Computed values

Ga4SbAs3 [No. 215] was studied in r²SCAN+rVV10, where its density equals 5.41 g/cm³, its energy above competing phases equals 29 meV/atom and its cohesive energy equals 3.36 eV/atom.

Within r²SCANh, Mo8SnCa7O32 [No. 82] is found to have a net magnetic moment of 0.00 μB/atom.

Within r2SCAN, BiLa3O2 [No. 139] is found to have a density of 7.60 g/cm³, an energy above competing phases of 96 meV/atom, a cohesive energy of 5.71 eV/atom and a states at Fermi level of 0.63 per eV per atom.

Within r²SCAN+rVV10, Sc4TaRu5 [P4/mmm] is found to have a calculated band gap of 0.00 eV.

Within r2SCAN, Zr3YN4 [No. 221] is found to have a surface energy of the lowest termination of the easiest face at the N-rich limit of 1.22 J/m² and a work function of the lowest termination of the easiest face at the N-rich limit of 1.60 eV.

Within HSE06, BiCuW2O8 [P-1] is found to have a formation energy of -1.72 eV/atom.

The (11-21) surface of Zr6FeAl2 [P-62m] was studied in r²SCAN+rVV10, where its surface energy equals 1.95 J/m2.

Within r2SCAN, ZnMg2O3 [No. 164] is found to have an elongation of the equilibrium shape of 1, a flatness of the equilibrium shape of 1, a share of the equilibrium shape on its main form of face of 100 %, a mean surface energy of the equilibrium shape of 1.00 J/m², a formation energy of a 5 nm particle of -2.406 eV per atom and a sphericity of the equilibrium shape of 0.806.

a Pb5Au3Ba2(021) slab [No. 72] was studied in r2SCAN, where its surface energy equals 0.50 J/m2.

Within HSE06, HgAg2GeTe2S2 [No. 5] is found to have a calculated least direct gap of 0.86 eV.

Within r2SCAN, a dilute S solute in TaTiC2 [No. 166] is found to have a heat of solution of S on C's site of -0.07 eV, a heat of solution of S on C's site at saturation of 2.20 eV and a change of volume by one atom of S on C's site of 9.6 Å³.

WLa3Si6O18 [No. 143] was studied in r2SCAN, where its formation energy equals -3.06 eV/atom.

Within r²SCAN+U, Cr7AlCa8F40 [No. 2] (remark: the magnetic order is undecided) is found to have a net magnetic moment of 0.05 μB/atom.

Within r2SCAN, the (10-11) surface of SrAl2Ge2 [P-3m1] is found to have an adsorption energy of F by r2SCAN of -1.703 eV.

Within r²SCAN+rVV10, ReO2F3 (rhenium dioxide trifluoride) [No. 64] is found to have a net magnetic moment of 0.00 μB/atom.

The (001) face of SrSiO3 (strontium metasilicate) [No. 2] was studied in r2SCAN, where its ionization energy equals 6.00 eV.